PBEsol on HSE06 bands with spin–orbit coupling gives Sr2NH in R-3m (+1.2% uniaxial strain parallel to [11-20]) a direction-averaged μe at 300 K of 62.99 cm2/V·s, an electron mobility along the stress direction at 300 K of 72.75 cm2/V·s and a μn (⊥ stress, avg., 300 K) of 58.11 cm2/V·s.